Simulation summary

r2SCAN meta-GGA predicts that a Si–Li defect pair (Si_As–Li_i) in zinc-blende gallium(III) arsenide (F-43m) (charge state 0) (remark: such values missed their lab check; one k-point can split like atoms by about 0.3 eV) has an initial-state As 3d core-level shift (CLS) in binding energy vs. pristine bulk, mean over 3 atoms 3.2 Å from the defect centre of 0.08 eV, an As 3d binding energy shift relative to defect-free bulk in the initial-state approximation (single atom 4.2 Å from the defect centre) of -0.05 eV and an initial-state As 3d core-level shift (CLS) in binding energy vs. pristine bulk, mean over 3 atoms 5.0 Å from the defect centre of -0.08 eV.
r2SCAN meta-GGA predicts that Be on B's site next to Si on B's site in cubic BAs (F-43m) (charge 0) (remark: such values missed their lab check; one k-point can split like atoms by about 0.3 eV) has an As 3d binding energy shift relative to defect-free bulk in the initial-state approximation (single atom 1.4 Å from the defect centre) of -0.38 eV, an initial-state As 3d core-level shift (CLS) in binding energy vs. pristine bulk, mean over 2 atoms 2.7 Å from the defect centre of -0.69 eV, an initial-state As 3d core-level shift (CLS) in binding energy vs. pristine bulk, mean over 2 atoms 2.8 Å from the defect centre of 0.28 eV, an As 3d binding energy shift relative to defect-free bulk in the initial-state approximation (single atom 3.6 Å from the defect centre) of -0.75 eV and an As 3d binding energy shift relative to defect-free bulk in the initial-state approximation (single atom 3.8 Å from the defect centre) of 0.28 eV.